Calculations on Ag6 Ga8 Sn1 (R3̄) with r²SCAN yield a mean Bader charge (Ag) of -0.15 e, a mean Bader charge (Ga) of 0.07 e and a mean Bader charge (Sn) of 0.30 e.